near-interface H_i at the GaN(0001)/Al2O3 interface, Al2O3 on N-face GaN(000-1), interface 2, 5.1 Å deep in the GaN, 1 N neighbours for q = +1, 3 Ga for q = -1 / HISS (remark: one site in one model; the same calculation in HSE06 missed its lab check) / ε(+1/-1) − E_VBM, GaN 3.48 eV
NiSi2 [Fm-3m, cubic], freestanding [110]-oriented nanowire, 1.66 nm in diameter,, 63-atom Ni21Si42 repeat unit / r²SCAN (remark: this method missed its lab check on elements' work functions) / work function 4.77 eV